amorphous Al2O3 with a surface fluorine density of 7.2 nm⁻², C atom (bonded to 3 H and Al; one of 2 alike) of intact adsorbed AlMe3, coverage 0.90 per nm² by r²SCAN ΔSCF on r²SCAN+rVV10 geometries (remark: not checked against measurements; one small patch, and a learned potential made the glass; the surface is metastable, as it has a lower form; partly dissociated, with a bond stretched by over 18%; at best metastable, as a reacted form is lower; a bond of the surface opens) → C 1s core-level shift (CLS) referenced to C coordinated by 3 H and Al in the free AlMe3 molecule 0.30 eV, C 1s core-level shift in the initial-state approximation, referenced to C bonded to 3 H and Al in gaseous Al(CH3)3 1.00 eV, final-state (screening) part of the C 1s shift (relative to C bonded to 3 H and Al in gaseous AlMe3) -0.70 eV
Si-for-Ni substitution at the (101) twin boundary of MnP-structure NiSi, 0.99 solute atoms per nm² by RPBE (remark: not checked against measurements; a lower structure may exist) → lowest segregation energy relative to the same kind of site in bulk NiSi (negative if bound) -1.59 eV
As2Se3 (arsenic(III) selenide) (C2/m, No. 12), N at the Se position, on the 4i site with 3 As neighbours at a mean 2.59 Å, in the growth that favours it most, with chemical potentials relative to the elements of -1.03 eV for N and -0.2 eV for Se by r²SCAN+rVV10 with HSE06 band edges + a hydrogenic model with r²SCAN's band mass (remark: not checked against measurements) → formation energy in the 0 charge state with the Fermi level at the valence band maximum 3.18 eV
splitting of C2H5* into CH3* and CH2* on the Mo5Si3(110) surface with silicon as the outermost layer by r²SCAN+rVV10//rev-vdW-DF2 (remark: the same calculation in rev-vdW-DF2 missed its lab check) → reaction barrier measured from the adsorbed reactant 2.28 eV
orthorhombic antipolar Hf0.5Zr0.5O2 (space group No. 61, Pbca) containing magnesium on 3.12% of its cation sites and charge-balancing oxygen vacancies on 1.56% of its O sites, clamped to the polar phase's (111) plane at -3% biaxial strain, in its own lowest orientation, one quasi-random Zr16Hf15MgO63 cell by HSE06 on r²SCAN+rVV10 geometries (remark: not checked against measurements) → calculated bandgap (counting any defect levels) 5.5 eV
Ta (tantalum metal) (Im-3m, No. 229), free-standing 3.04 nm thick (110) film, 13 atomic layers, 300 K, current along [001] by r2SCAN (remark: not checked against measurements; a lower magnetic state may have been missed) → G_ball/W 63.7 G₀/nm, Sharvin conductance per unit area 1.62 ×10¹⁵ S/m², ballistic conductance per unit area relative to bulk 0.921, conductivity relative to bulk at the same constant relaxation time 0.857
amorphous In-Ga oxide (In:Ga = 1:2), In atom (with a share of the trapped electrons; neighbours O at 2.32, 2.33, 2.38, 2.43 and 2.61 Å; nearest metal In at 3.11 Å; 3.54 Å from the defect) at interstitial H (charge -1; as a hydroxyl; nearest metals Ga at 2.5 Å, In at 2.6 Å, Ga at 2.7 Å, In at 2.7 Å and In at 3.5 Å) by r2SCAN (remark: such values missed their lab check, which had only other elements; a learned potential made the glass; metals trap two of the electrons, and in HSE06 such forms are almost never as stable as charge +1; includes a lasting rearrangement of the glass; the sign means little, as η is near 1) → nuclear quadrupole interaction constant C_Q(¹¹⁵In) -218 MHz, η (EFG) 0.92
amorphous Ga2O3, O atom (bonded to 3 Ga; 3.73 Å from the defect) at an O vacancy holding two H (charge +2; as one H on metal and a hydroxyl; the missing O was bonded to 3 Ga; nearest metals Ga at 1.8 Å, Ga at 1.8 Å, Ga at 2.6 Å, Ga at 3.1 Å and Ga at 3.5 Å) by r2SCAN (remark: not checked against measurements; a learned potential made the glass; without the cell's charged background, about 0.2 eV higher per unit of positive charge; with the core hole its sign may differ) → ΔE_B(O 1s, initial state) with respect to the pristine-film O average -0.27 eV, initial-state O 1s core-level binding energy shift relative to the same atom in the defect-free structure 0.06 eV
bare GaN(10-10), Si atom (in ClH2Si; bonded to 2 H and Cl, and to N of the surface) of reacted SiH2Cl2 (split into ClH2Si (on Ga and N) and Cl (on Ga)), coverage 1.01 per nm² by r²SCAN+rVV10 (remark: other products may be lower) → bond length d(Si-H) 1.47 Å, bond length d(Si-Cl) 2.21 Å, bond length between adsorbate Si and surface N 1.74 Å, height along the surface normal, measured from the adsorbate-free slab's topmost heavy atom 1.8 Å
wurtzite aluminium nitride, Si at the Al position, charge +1, C3v symmetry by r2SCAN → average distance between the defect Si atom and 4 neighboring N atoms 1.779 Å, total spin magnetic moment 0 Bohr magnetons
iPrOH adsorbed on chlorinated monoclinic HfO2(-111), with 2.3 terminal Cl and 6.9 bridging Cl per nm², coverage 0.76 per nm², intact by r²SCAN+rVV10 → substrate deformation energy E_def,sub 0.67 eV, E_def(adsorbate) 0.06 eV, E_int between the deformed adsorbate and surface -1.36 eV, nonlocal vdW term of the adsorption energy -0.34 eV
carbon–arsenic neutral-atom pair in isolation, lowest electronic state found, head-on collision, by centre-of-mass energy by scalar-relativistic PBE0 (remark: not checked against measurements) → minimum interatomic separation R_min in a collision at 1000 eV 0.3709 Å, minimum interatomic separation R_min in a collision at 3000 eV 0.2262 Å
a-ZrSi2, melt-quenched by r²SCAN on PBEsol geometries (remark: a learned potential made the glass) → Zr share of the Fermi-level PDOS (approx.) 70 %, Si share of the Fermi-level PDOS (approx.) 30 %
a-In–Ga–Zn–O with cation ratio In:Ga:Zn = 2:1:3, O atom (bonded to 2 In and 2 Zn; 3.24 Å from the defect) at an O vacancy holding one H (charge +1; as H on metal; the missing O was bonded to 1 In, 2 Ga and 1 Zn; nearest metals Ga at 1.8 Å, Zn at 2.0 Å, Ga at 2.3 Å, In at 2.6 Å and In at 3.3 Å) by r2SCAN (remark: not checked against measurements; a learned potential made the glass; without the cell's charged background, about 0.2 eV higher per unit of positive charge; with the core hole its sign may differ) → ΔE_B(O 1s, initial state) with respect to the pristine-film O average 0.05 eV, initial-state O 1s core-level binding energy shift relative to the same atom in the defect-free structure -0.03 eV
Si3H8 on Si-terminated RhSi(011) (MnP prototype, axes b < a < c) by detailed balance with unit sticking on r²SCAN+rVV10//rev-vdW-DF2 (remark: the same calculation in rev-vdW-DF2 missed its lab check on binding energies; some starts fell apart, so it may be short-lived) → base-10 logarithm of the desorption rate constant in s⁻¹ at 200 °C 4.6, base-10 logarithm of the desorption rate constant in s⁻¹ at 300 °C 7.2, base-10 logarithm of the desorption rate constant in s⁻¹ at 400 °C 8.9
the transition state for diffusion of O into the Al-terminated Al3Ta(110) surface, 1.4 O atoms/nm², between its most stable site on the surface and that up to 2.15 Å deep by rev-vdW-DF2 → greatest distance moved by a host atom 0.67 Å, energy cost of distorting the host lattice 1.12 eV
wurtzite GaN doped with 33.3% Sc on the cation sites, (0001) film at +3% biaxial strain, one quasi-random Ga32Sc16N48 cell, single domain by r2SCAN (remark: not checked against measurements) → e33 2.69 C/m2, e31 -0.35 C/m2, e15 -0.07 C/m2, e31,f piezoelectric coefficient of a substrate-clamped film -2.04 C/m2
the reaction Ir(EtCp)(chd)* + O* → Ir(EtCp)* + cyclo[CH(O)CHCH2CH2CHCH]* on Ir(111), chd: 1,3-cyclohexadiene by RPBE//rev-vdW-DF2 (remark: the path may rise further; only an estimate, as no saddle converged) → activation energy E_a (reference: reactants adsorbed separately) 1.29 eV
a-InGaO (In:Ga = 3:1), O atom (bonded to 4 In at 2.12 to 2.25 Å), defect-free, quenched sample 1 by r²SCAN with semicore states (remark: such values missed their lab check; a learned potential made the glass) → ¹⁷O quadrupole coupling C_Q (eQV_zz/h) 1.52 MHz
low-density a-InGaZnO4 (ρ = 5.24 g/cm³), O atom (neighbours Ga at 1.81 Å (which has 3 O), Ga at 1.83 Å (4 O), Zn at 2.24 Å (5 O); 3.34 Å from the defect) at an O vacancy holding one H (charge 0; as H on metal; the missing O was bonded to 1 In and 2 Zn; nearest metals Zn at 1.9 Å, In at 2.4 Å, Zn at 2.9 Å, Ga at 3.1 Å and Ga at 3.4 Å) by HSE06 on r²SCAN geometries (remark: a learned potential made the glass; the structure isn't a minimum in HSE06; this form is never the stable one in HSE06) → site-projected s spin magnetisation (PAW sphere) 0.004 electrons, p contribution to the atom's net spin in its projector augmented-wave (PAW) sphere 0.086 electrons
Ta(HI)(NH)* → Ta(NH)* + HI* on the N-terminated ε-TaN(10-11) surface by harmonic transition-state theory on r²SCAN+rVV10//rev-vdW-DF2 (remark: the same calculation in rev-vdW-DF2 missed its lab check on barriers) → log10 of the forward rate coefficient in s⁻¹ at 200 °C 4.9, log10 of the forward rate coefficient in s⁻¹ at 300 °C 6.3, log10 of the forward rate coefficient in s⁻¹ at 400 °C 7.4, lg(k_rev/s⁻¹) at 300 °C, site-normalised, unit coverages 4.7
the aqueous cleavage of the Ga-O bond of [Ga(OH)3-OSi(OH)3]⁻ (a cluster model of a silicate of Ga) by HF with H3O⁺, 3 further explicit waters, etchant at 1 mol/L, its parts already together, a path on which the metal first binds the new group by LC-ωPBE-D3(BJ)/SMD//B3LYP-D4 (remark: this method missed its lab check; includes the metal's uptake of water; the metal may hold too few waters; forms with a further bridge, which can be much lower, were left out) → relative free energy of the product complex (PC) at 25 °C, with the sum of the isolated reactants set to zero -43.4 kJ mol⁻¹
HNMe2 adsorbed on a free monolayer of WS2, coverage 0.72 per nm², intact by ωB97M-V//r²SCAN+rVV10 (remark: not checked against measurements) → adsorption energy E_ads (negative = exothermic) -0.42 eV
stack of pseudomorphic Ge on Si(001), interface 2 by r2SCAN (remark: not checked against measurements) → conduction band offset (CBM of Si less that of Ge) -0.32 eV